compound & symmetry & case & theory & remark & result \\
\hline
Cu2 Er2 O5(100) & Pna21 & terminated by half a layer of O over Cu, Er, half a layer of O, O, 2 O, Er, Cu, Cu, Er, 2 O, O, 2 O, Er, Cu, Cu, Er, 2 O, O, 2 O, Er, Cu, Cu, Er, 2 O and O, from the bulk band edges & hybrid DFT (HSE06) & 4f levels left out & electron affinity (EA) 3.1 eV \\
S1 Ti1 & P-6m2 & Mn at infinite dilution & DFT (r2SCAN) & it replaces Ti & dissolution energy at saturation 1.00 eV; relaxation volume ΔV_rel 2.0 Å³ per solute atom; impurity moment μ_imp 3.7 μ_B \\